Simulation summary

## hydroxylated (-111) surface of monoclinic HfO2 with 2.3 terminal and 2.3 bridging OH groups per nm², Hf atom (in C6H18HfN3O3; bonded to 3 N and O, and to 2 O of the surface) of the adsorbed product of the step O-Hf(NMe2)3* + O3 → O-Hf(NMe2)2(NMeCH2-OOOH)* (earlier: Hf(NMe2)4 binds at O-H and loses NMe2 as HNMe2), adsorbed at an areal density of 0.76/nm²
PBEsol ΔSCF on r2SCAN+rVV10 geometries results
remark: its lab check passed, but had no case like this; its calibration, in a metal, may not carry over; the product may have lower forms; less sure for a transition metal in a compound
core-level Hf 4f7/2 binding energy (from the vacuum level of the adsorbate-free surface, calibrated to one measured line): 20.29 eV